CdSe3I2 (space group P-1) by r2SCANh -> formation energy -0.33 eV/atom
Li3Ca9Nd3Mg34Zn9 (space group R3m) by r²SCAN (remark: 4f moments left out; the magnetic order is undecided) -> largest atomic moment 0.11 μB, magnetisation 0.01 T, size of the spin polarisation at Fermi level 0.00 %
LaPtGe (space group I41md) by PBEsol -> volume 22.4 Å³/atom
Ca8SnN2 (space group Immm) by r2SCAN+rVV10 -> volume 27.9 Å³/atom
CuMo2O6 (space group Amm2) by r2SCAN+U -> shear modulus 52 GPa, Young's modulus 135 GPa
Fe12VO4(PO4)7 (space group P1) by r2SCAN+U -> net magnetic moment 0.00 μB/atom
Y11GaW12O48 (space group Cm) by r2SCAN+U (remark: the magnetic order is undecided) -> net magnetic moment 0.00 μB/atom
CsSc2Hf2N5 (space group C2/m), no spin by r2SCAN+rVV10 -> volume 16.1 Å³/atom
WNi13Pd2Al4 (space group P4/m), neutral vacancy on the aluminum sublattice (VAl) by r²SCAN -> change of the net moment by a vacancy 2.52 μB
CsRbNi12In14 (space group P2/m) by r2SCAN+rVV10 -> elongation of the equilibrium shape 1.01, flatness of the equilibrium shape 9.06, share of the equilibrium shape on its main form of face 83 %, mean surface energy of the equilibrium shape 0.30 J/m², sphericity of the equilibrium shape 0.46
RbSbOF4 (space group P4/m) by r2SCAN+rVV10 -> formation energy -2.60 eV/atom
Sc2GaAlO6 (space group R3m) by HSE06+D3 -> formation energy -3.17 eV/atom
Mn6Ge (space group P-1) by r²SCAN -> bulk modulus 75 GPa
Sr3N2H4 (space group R-3m) by the study of doping limits (r2SCAN+rVV10, against HSE06's band edges) -> p-type doping limit above the valence-band top 2.28 eV, n-type doping limit below the conduction-band bottom 0.64 eV, lower doping limit 0.64 eV
Ga4Sb3Se4 (space group P312), start: r²SCAN by G0W0 from r2SCAN -> least direct gap by G0W0 from r2SCAN 1.29 eV, excess of the least direct gap over the band gap by G0W0 from r2SCAN 0.00 eV
Ga4Te3S (space group R3m) by optB86b-vdW -> density 5.05 g/cm³, energy above competing phases 30 meV/atom
HfNb11N20 (space group Pm) by r²SCAN -> formation energy -1.09 eV/atom
Mg5Rh4Hg2(001) (space group I4/mmm) by RPBE (remark: relaxed again to a c axis 10% longer than its try's) -> adsorption energy of OH by RPBE 1.07 eV
Ga3AlO6 (space group I41/amd) by HSE06 -> formation energy -2.19 eV/atom
AcCu8In7O16 (space group P2/m) by HSE06 -> volume 14.4 Å³/atom
NbV26N27 (space group P-6m2) by r²SCAN -> volume 8.6 Å³/atom
MgZrN2 (space group R3m) by r²SCAN -> shear modulus 65 GPa, Young's modulus 173 GPa
Ba8Sr8Y8Al5Si3O37N3 (space group P1) by HSE06 -> calculated band gap 4.16 eV
LuHO (space group F-43m), (211) surface by r²SCAN -> surface energy 1.42 J/m2
YScRh2Te2 (space group P-4m2) by r2SCAN+rVV10 -> formation energy -1.21 eV/atom
NiCu44Ge5 (space group Pmm2) by PBEsol -> volume 11.7 Å³/atom
AlSi3N (space group Cc), neutral vacancy on the nitrogen sublattice (VN) by r²SCAN -> change of the net moment by a vacancy 1 μB
BeInAl2AsSe4 (space group P1) by r²SCAN -> net magnetic moment 0.00 μB/atom
Ta2Co2AlGe (space group P-4m2) by r²SCAN -> bulk modulus 185 GPa
V3WRe5Al (space group I4/mmm) by r²SCAN -> formation energy -0.35 eV/atom
LaGa5Sn (space group P4/nmm) by r²SCAN -> net magnetic moment 0.00 μB/atom
AgBiO3 (space group Pnn2) by r²SCAN -> density 7.89 g/cm³, energy above competing phases 134 meV/atom, cohesive energy 3.30 eV/atom; vs expt.: AgBiO3 (ilmenite-type, R-3): density 8.18 g/cm³ (296 K, from unit cell, neutron powder diffraction)